r2SCAN predicts that orthorhombic Pu<sub>2</sub>Si<sub>3</sub> (Cmcm, no. 63) has a magnetic moment per atom of 0.0 Bohr magnetons per atom.
r²SCAN+rVV10 predicts that rhombohedral WNb<sub>4</sub>Se<sub>10</sub> (R3m, no. 160) (remark: the magnetic order is undecided) has a magnetic moment per atom of 0.2 Bohr magnetons per atom.
r²SCAN+rVV10 predicts that As2TeSe2 (C2/m) has a magnetic moment per atom of 0.0 Bohr magnetons per atom.
r2SCAN predicts that orthorhombic In<sub>2</sub>Ba<sub>4</sub>Te<sub>2</sub>Se<sub>5</sub> (Imm2, no. 44) has a magnetic moment per atom of 0.0 Bohr magnetons per atom.
r2SCAN predicts that orthorhombic RuTaP (Pnma, no. 62) has a magnetic moment per atom of 0.0 Bohr magnetons per atom.
r2SCAN gives orthorhombic PbPd<sub>2</sub>Ca<sub>2</sub> (Immm, no. 71) a magnetic moment per atom of 0.0 Bohr magnetons per atom.
r2SCAN gives Y3Ti4O12 (Im-3m) (remark: the magnetic order is undecided) a magnetic moment per atom of 0.0 Bohr magnetons per atom.
r²SCAN+rVV10 predicts that monoclinic RuAsTe (P2<sub>1</sub>/c, no. 14) has a magnetic moment per atom of 0.0 Bohr magnetons per atom.
r2SCAN predicts that tetragonal potassium monogermanide (I4<sub>1</sub>/acd, no. 142) has a magnetic moment per atom of 0.0 Bohr magnetons per atom.
r²SCAN+U gives monoclinic Cr<sub>2</sub>FeKO<sub>8</sub> (C2/m, no. 12) a magnetic moment per atom of 0.0 Bohr magnetons per atom.
r2SCAN predicts that MnScGaS4 (Imma) has a magnetic moment per atom of 0.0 Bohr magnetons per atom.
r²SCAN+U+rVV10 predicts that tetragonal FeBa<sub>2</sub>O<sub>3</sub>Br (P4/nmm, no. 129) has a magnetic moment per atom of 0.0 Bohr magnetons per atom.
rev-vdW-DF2 gives hexagonal ditungsten nitride (P6<sub>3</sub>/mmc, no. 194) a magnetic moment per atom of 0.0 Bohr magnetons per atom.
r2SCAN gives cubic palladium triphosphide (Im-3, no. 204) a magnetic moment per atom of 0.0 Bohr magnetons per atom.
r2SCAN gives tetragonal yttrium chromate(V) (I4<sub>1</sub>/amd, no. 141) a magnetic moment per atom of 0.2 Bohr magnetons per atom.
r2SCAN gives monoclinic SrAs<sub>2</sub>P (C2/m, no. 12) a magnetic moment per atom of 0.0 Bohr magnetons per atom.
r²SCANh predicts that monoclinic ordered AgGaSe<sub>1.5</sub>S<sub>0.5</sub> (C2, no. 5) has a magnetic moment per atom of 0.0 Bohr magnetons per atom.
r2SCAN gives Pd3Te2Se6 (R-3) a magnetic moment per atom of 0.0 Bohr magnetons per atom.
r2SCAN predicts that tetragonal FeSb<sub>2</sub>O<sub>6</sub> (P4<sub>2</sub>/mnm, no. 136) (remark: the magnetic order is undecided) has a magnetic moment per atom of 0.5 Bohr magnetons per atom.
HSE06 predicts that zinc-blende magnesium telluride has a magnetic moment per atom of 0.0 Bohr magnetons per atom.
rev-vdW-DF2 gives LiNO3 (R-3c) a magnetic moment per atom of 0.0 Bohr magnetons per atom.
r2SCAN gives rhombohedral Al<sub>2</sub>SrLi<sub>2</sub>Ge<sub>2</sub> (R-3m, no. 166) a magnetic moment per atom of 0.0 Bohr magnetons per atom.
r2SCAN gives cubic germanium(IV) selenide (Fd-3m, no. 227) a magnetic moment per atom of 0.0 Bohr magnetons per atom.
r²SCANh predicts that orthorhombic SnTi<sub>3</sub>O<sub>8</sub> (Cmmm, no. 65) has a magnetic moment per atom of 0.0 Bohr magnetons per atom.
r²SCAN+U predicts that orthorhombic lithium zinc orthosilicate (Pmn2<sub>1</sub>, no. 31) has a magnetic moment per atom of 0.0 Bohr magnetons per atom.
r2SCAN predicts that Y3Ni6Al2 (Im-3m) has a magnetic moment per atom of 0.0 Bohr magnetons per atom.
PBEsol gives orthorhombic GaZn<sub>2</sub>Ti<sub>3</sub> (Cmmm, no. 65) a magnetic moment per atom of 0.0 Bohr magnetons per atom.
r2SCAN predicts that monoclinic GaAg<sub>2</sub>NaF<sub>6</sub> (P2<sub>1</sub>/c, no. 14) has a magnetic moment per atom of 0.0 Bohr magnetons per atom.
r2SCAN gives Fe8Co2Si (C2/m) a magnetic moment per atom of 2.2 Bohr magnetons per atom.
r2SCAN predicts that orthorhombic IrBa<sub>2</sub>O<sub>5</sub> (Pnma, no. 62) has a magnetic moment per atom of 0.0 Bohr magnetons per atom.
r²SCAN+rVV10 predicts that Ca4TeSe3 (R3m) has a magnetic moment per atom of 0.0 Bohr magnetons per atom.
r2SCAN predicts that monoclinic ZrTe<sub>4</sub> (P2<sub>1</sub>/m, no. 11) has a magnetic moment per atom of 0.0 Bohr magnetons per atom.